Calculations on a freestanding HfO2 membrane with (011) faces and 8 cation layers, derived from the monoclinic P21/c polymorph (2 N substituted for 3 O, 1× per 37 Å² surface cell on each side) with HSE06 on r2SCAN+rVV10 geometries (remark: this method missed its lab check; the k-mesh can miss a band edge) yield an ionisation energy I from bulk Ev (mean of top and bottom faces) of 6.56 eV.
Calculations on a vacuum-separated ZrO2 (100) slab containing 6 cation planes and constructed from the antipolar orthorhombic structure (space group Pbca) (orientation given for a 10.1 × 5.3 × 5.1 Å bulk cell, each surface carrying 1 adsorbed HCl per 27 Å²) with one-shot HSE06 on r2SCAN+rVV10 orbitals and geometries (remark: not checked against measurements; sensitive to the arrangement of H; the k-mesh can miss a band edge) yield an average ionization potential of the two surfaces of 8.50 eV, a χ (mean of both faces) of 3.56 eV and a computed electronic band gap (counting any surface states) of 4.93 eV.
Calculations on an isolated slab with 3 metal-atom layers built from bulk non-polar Pbcn Hf0.5Zr0.5O2 in the (111) orientation (indices in the a, b, c = 4.9, 5.7, 5.2 Å setting, Hf/Zr alternating plane by plane, adsorbate-free) with HSE06 on r2SCAN+rVV10 geometries (remark: this method missed its lab check; it may have no barrier to the lower form; only metastable; the k-mesh can miss a band edge) yield an ionization energy (IE) from the bulk VBM to the higher of the two faces' vacuum levels of 8.52 eV and an ionization energy (IE) from the bulk VBM to the lower of the two faces' vacuum levels of 8.41 eV.
With one-shot HSE06 on r2SCAN+rVV10 orbitals and geometries, we obtain for brookite TiO2(100) (Pbca, free-standing slab, 6 cation layers) (orientation given for a 9.2 × 5.4 × 5.1 Å bulk cell, each surface carrying 1 adsorbed H2O per 28 Å²) (remark: not checked against measurements; sensitive to the arrangement of H; the k-mesh can miss a band edge) an average ionization potential of the two surfaces of 8.20 eV.